r2SCAN+rVV10 predicts that Al5As3S3 (Pmm2) has a shear modulus G of 30 GPa and a Young's modulus of elasticity of 75 GPa.
r2SCAN+rVV10 predicts that Ac3SnSe2 (No. 15) has a bulk elastic modulus of 58 GPa.
DFT-r2SCAN gives Sr3WN3(10-10) (No. 176) a work function of 2.54 eV.
r2SCAN+rVV10 gives Ag2CdGeSe4 (No. 7) a formation energy from the elements of -0.35 eV atom⁻¹.
Boltzmann equation in r2SCAN, with Lu's mass set to 87.6 gives Lu2O2(O2) (C2/m) (temperature: 300, mass of: Lu, mass: 87.6) a Tr(κ_ph)/3 at T = 300 K from the phonon Boltzmann equation at the r2SCAN level, with one atomic species assigned a different mass of 22.36 W/m·K, a largest principal value of the r2SCAN BTE lattice thermal conductivity tensor at 300 K with the mass of one element artificially altered of 24.33 W/m·K, a r2SCAN BTE phonon thermal conductivity κ_ph in the direction of poorest heat conduction at 300 K, with one element assigned a different mass of 19.59 W/m·K, a lattice thermal conductivity anisotropy κ_max/κ_min at 300 K with one element's mass changed (BTE, r2SCAN) of 1.24, a mean phonon thermal conductivity of the isotopically pure crystal at 300 K from the Boltzmann transport equation in r2SCAN, with the mass of one element altered of 22.38 W/m·K and an average frequency-normalised phonon broadening at 300 K from Boltzmann transport in r2SCAN with a modified mass for one element of 0.94 %.
DFT-r2SCAN gives SrCdTl (No. 12) a D_calc of 7.50 g/cm^3, a decomposition energy (negative if stable) of 6 meV/atom, a cohesive energy of 2.08 eV atom⁻¹ and an electronic density of states at the Fermi level N(E_F) of 0.41 per eV per atom.
DFT-r2SCAN predicts that Ca2Pd6Be (No. 225) has a net magnetic moment μ of 0.00 μ_B/atom.
r2SCAN+rVV10, from the optical spectrum gives Zr5Sn3 (No. 193) an intraband plasma energy ħω_p of 2.50 eV.